DFT (r2SCAN) gives the recoil ejection of Cl from the surface of initially bare α-Al2O3(0001), then modified (O replaced by 2 Cl: 2.9 per nm²) (kick along the outward normal to the Cl atom, which has 2 Cl-Al bonds to the surface and lies 0.24 Å below the highest atom, 1.37 nm² cell at 0 K) (remark: on a coarse k-mesh that may miss the band edges) a calculated E$_{g}$ (slab, before recoil) of 4.47 eV.
HISS gives amorphous indium tungsten oxide (In:W = 14:1 in atomic ratio) with interstitial hydrogen (realization no. 3 of the 156-atom cell, electron chemical potential at the CBM, atomic reference ½H$_{2}$) (remark: a learned potential made the glass; the activation energy is too high, to judge by measurements on In-Ga-Zn oxides) a ΔE$_{f}$(min) + ΔE$_{m}$(long-range) for charge state +1 of 0.25 eV.